With HSE06, we obtain for a neutral oxygen interstitial (O_i) in TiCdTeO6 (space group P312) (supercell size: 27 atoms, reference: pure elements) (remark: doubtful: it includes the strain energy of another functional's geometry) an E_form of 2.13 eV. Calculations on the (11-20) surface of NiSnBi (space group R-3m) (8.5 Å film) with r2SCAN yield an avg. NN distance rNN of 2.570 angstrom, a slab thickness d between the centres of the outermost atoms of 6.617 angstrom and a shortest nearest-neighbor distance of 2.500 angstrom. With optB88-vdW, we obtain for the Ni5Mn(10-10) surface (space group P-62m) (3.7 Å thick) a mean density of states in a window of roughly ±0.2 eV centred on EF of 1.388 states/eV per atom, a spin polarization around the Fermi energy of -54.75 % and a maximum site-projected spin moment of 3.183 μB. With SOGGA, we obtain for the ZnCo3(110) surface (space group P4/mmm) (8.9 Å thick) a vacuum work function of 4.69 eV. With PET-MAD-S 1.6 (machine-learned potential), we obtain for ordered Ta0.25Nb0.75As0.5P0.5 (space group Cm) a transverse sound velocity vt of the polycrystalline aggregate of 3.404 km s⁻¹ and a Debye temperature from elastic constants of 440.3 K. With rVV10, we obtain for a (11-20) film of Y3C2 (about 7 Å thick, with Lu for the outermost Y) a vacuum work function of 3.11 eV. Calculations on the (100) surface of La2Ir2Pt2P3 (space group I-4m2) (8.2 Å film) with r²SCAN+SOC yield a calculated band gap of 0.00 eV. Calculations on Sc6Mg2O (space group Fm-3m) with r2SCAN yield a mean density of states in a window of roughly ±0.4 eV centred on EF of 0.996 states/eV per atom. With N12, we obtain for the CuPtCo(110) surface (space group I4mm) (11.3 Å thick) a vacuum work function of 4.66 eV. With MACE-MPA-0 (machine-learned potential), we obtain for InCu2BaS4 (space group I-42m) a formation enthalpy of -0.77 eV per atom. With r2SCAN, we obtain for the (11-20) surface of Cd4SnS3Te2 (space group R3m) (8.3 Å film) a calculated lowest direct band-gap energy E_dir of 1.744 eV. Calculations on Zr substituting for Ta in K3Ta2BiO9 (space group P-3m1) (1 in 4) with DD-RSH-CAM yield a calculated HOMO-LUMO energy gap ΔEHL of 0.000 eV and a maximum site-projected spin moment of 0.184 μB. Calculations on a silicon-for-arsenic substitution (Si_As) in Zr2ScAs (space group Cmcm) (1-in-6 replacement) with PBEsol yield a ΔE_sub of 0.90 eV. Calculations on the AlCo2Ir(110) surface (space group P4/mmm) (3.7 Å thick) with PBEsol yield a mean density of states in a window of roughly ±0.2 eV centred on EF of 1.267 states/eV per atom, a spin polarization around the Fermi energy of -40.21 % and a maximum site-projected spin moment of 1.159 μB. Calculations on the Pb2SrF6(001) surface (space group Immm) (12.4 Å thick) with rev-vdW-DF2 yield a calculated band gap of 4.08 eV. With PBEsol, we obtain for the Cu5Ta(110) surface (space group P4/mmm) (5.7 Å thick) (remark: doubtful) a mean density of states in a window of roughly ±0.2 eV centred on EF of 0.502 states/eV per atom. Calculations on a neutral H interstitial in La3MoO6 (space group R-3) (40-atom cell, from the pure elements) with HSE06 (remark: not the ground state; doubtful: two programs disagree under PBEsol) yield an E_form of 0.46 eV. Calculations on the neutral lanthanum vacancy (V_La) in Ni4IrLa2Sb3 (space group P-4m2) (supercell size: 30 atoms, reference: pure elements) with r²SCAN+rVV10 (remark: doubtful: it includes the strain energy of another functional's geometry) yield an E_form of 4.63 eV. Calculations on Al4Ga4In4P11N (space group Fmm2) with r2SCAN yield a conduction-band effective mass of 0.31 m0. With r2SCAN, we obtain for In2CdO4 (space group I41/amd) a length of lattice vector a of 6.506 angstrom and a cell length c of 9.199 angstrom. Calculations on the NiPt2Ti3Si3(100) surface (space group Imm2) (8.1 Å thick) with PBEsol yield a vacuum work function of 4.17 eV. With SevenNet-l3i5 (machine-learned potential), we obtain for the IrMnMoSi(110) surface (space group F-43m) (6.3 Å thick) a specific surface energy of 1.72 J/m². With PBEsol, we obtain for the InI2(001) surface (space group Pnna) (16.6 Å thick) a calculated lowest direct band-gap energy E_dir of 1.591 eV. With SCAN+rVV10, we obtain for GaVHf (space group I4/mmm) a mean density of states in a window of roughly ±0.4 eV centred on EF of 0.870 states/eV per atom. Calculations on the BiSnAg(100) surface (space group I4mm) (5.0 Å thick) with PBEsol yield a vacuum work function of 3.93 eV. Calculations on Rb6TeSF2 (space group Fm-3m) with PET-MAD-S 1.6+D3(BJ) (machine-learned potential) yield a formation enthalpy of -1.92 eV per atom. With HSE06, we obtain for the neutral indium vacancy (V_In) in Sn3In3Y10 (space group P-62m) (periodic cell with 32 atoms) a mean density of states in a window of roughly ±0.4 eV centred on EF of 0.521 states/eV per atom. With PBEsol+DMFT, we obtain for neutral antisite tellurium on the mercury sublattice (Te_Hg) in NiHg2TeO6 (space group R-3) (periodic cell with 40 atoms) (remark: not the ground state) a maximum PM-phase persistent d-shell moment of 1.858 μB and a largest instantaneous d-shell magnetic moment of 1.899 μB. Calculations on Cu10Pt2PdCo (space group Pm) with HSE06 yield a calculated band gap of 0.00 eV. With SOGGA, we obtain for ZnAgY4 (space group P4/mmm) a mean density of states in a window of roughly ±0.4 eV centred on EF of 1.239 states/eV per atom. With r2SCAN, we obtain for a lead-for-silicon substitution (Pb_Si) in VSi2 (space group I4/mmm) (1-in-18 replacement) a length of lattice vector a of 3.163 angstrom, a cell length c of 7.852 angstrom, a ⟨dNN⟩ (dopant site, 10-fold coordination) of 2.689 angstrom and a volumetric strain based on volume per atom of 4.280 %. Calculations on In2FeSe4 (space group I-42m) with r²SCAN+rVV10 yield a mean density of states in a window of roughly ±0.2 eV centred on EF of 0.083 states/eV per atom, a spin polarization around the Fermi energy of -99.99 % and a maximum site-projected spin moment of 3.436 μB.